O12Sc6W (R-3) (+1.8% [1-100]/[0001] shear strain) was studied in PBEsol (remark: without LO-TO splitting), where its highest-frequency Γ mode without LO–TO splitting equals 824 cm^-1.

Within r²SCAN, AlGaIn2Sb4 (I-42m) is found to have a formation enthalpy of -0.23 eV atom⁻¹.